strontium zinc hafnium sulfide Sr2ZnHfS5 (Cmc21, No. 36) | r²SCAN | average energy of the polar longitudinal-optic modes 29 meV
ordered GaAs0.75P0.25 (P-43m, No. 215) | r²SCAN | average energy of the polar longitudinal-optic modes 39 meV
strontium molybdenum oxide Sr2MoO5 (P1, No. 1) | r²SCAN | average energy of the polar longitudinal-optic modes 49 meV
ZrP2S6 (P42/m, No. 84) | r²SCAN | average energy of the polar longitudinal-optic modes 37 meV
Ga2SiS (I-42d, No. 122) | r²SCAN | average energy of the polar longitudinal-optic modes 37 meV
chalcopyrite BeSnAs2 (I-42d) | r²SCAN | average energy of the polar longitudinal-optic modes 30 meV
half-Heusler LaPdBi | r2SCAN+rVV10 and r2SCAN | average energy of the polar longitudinal-optic modes 17 meV
PON (I212121, No. 24) | r²SCAN | average energy of the polar longitudinal-optic modes 118 meV
ordered Mg0.75Zn0.25Se (P-43m, No. 215) | r2SCAN+rVV10 and r2SCAN | average energy of the polar longitudinal-optic modes 38 meV
barium erbium copper sulfide BaErCuS3 (Cmcm, No. 63) | r²SCAN | average energy of the polar longitudinal-optic modes 30 meV
2H delafossite AgAlO2 | r²SCAN | average energy of the polar longitudinal-optic modes 67 meV
LaCuMgTe3 (P21/m) | r2SCAN+rVV10 and r2SCAN | average energy of the polar longitudinal-optic modes 22 meV
barium lanthanum gallium selenide Ba2LaGaSe5 (P-1, No. 2) | r2SCAN+rVV10 and r2SCAN | average energy of the polar longitudinal-optic modes 21 meV
Nd2Ti2O5S2 (I4/mmm) | r²SCAN | average energy of the polar longitudinal-optic modes 62 meV
Ca6N2Se3 (R-3c) | r²SCAN | average energy of the polar longitudinal-optic modes 41 meV
yttrium silver sulfide YAg3S3 (R-3, No. 148) | r²SCAN | average energy of the polar longitudinal-optic modes 23 meV
BaBAsS4 (Pnma, No. 62) | r2SCAN+rVV10 and r2SCAN | average energy of the polar longitudinal-optic modes 25 meV
SrAgBiS3 (P21/m) | r2SCAN+rVV10 and r2SCAN | average energy of the polar longitudinal-optic modes 28 meV
scandium aluminum selenide ScAlSe3 (Ama2, No. 40) | r2SCAN+rVV10 and r2SCAN | average energy of the polar longitudinal-optic modes 38 meV
strontium gallium nitride Sr6GaN5 (P63/mcm, No. 193) | r²SCAN | average energy of the polar longitudinal-optic modes 48 meV
strontium calcium phosphide SrCa4P8 (C2/m, No. 12) | r²SCAN | average energy of the polar longitudinal-optic modes 34 meV
WSeS (P-3m1) | r2SCAN+rVV10 and r2SCAN | average energy of the polar longitudinal-optic modes 33 meV
low-temperature argyrodite Li6AsS5I | r²SCAN | average energy of the polar longitudinal-optic modes 39 meV
barium holmium indium selenide Ba2HoInSe5 (Cmc21, No. 36) | r2SCAN+rVV10 and r2SCAN | average energy of the polar longitudinal-optic modes 21 meV